Within HSEsol, rhombohedral YAlO3 (space group R-3c) is found to have a calculated energy gap of 6.8 eV.